ZrNbBi$_{2}$ (#99) / r2SCAN+D4 / shear modulus G 12 GPa / E 32 GPa
Cs2W3Mo3Te3Se3 (P-6) / r2SCAN+rVV10 / shear modulus G 17 GPa / E 44 GPa